First-principles data

crystal; case; functional; remark; mean ICOHP of the intact back bonds to O before the modification (surface La bonded to 1 F of the added atoms) [eV]; mean ICOHP of the intact back bonds to O after the modification (surface La bonded to 1 F of the added atoms) [eV]
initially bare hexagonal La2O3(0001), after adsorbing 7.5 HF per nm²; 1.20 nm² cell; r²SCAN+rVV10; "a rebuilt layer, which a real surface needn't reach; from a provisional projection"; -3.35; -3.30